orthorhombic Sr₅P₂O₂ (space group Pbam) by r²SCAN -> heat of formation -2.01 eV atom⁻¹
orthorhombic Sc₂Sn (space group Pnma) by r²SCAN -> heat of formation -0.61 eV atom⁻¹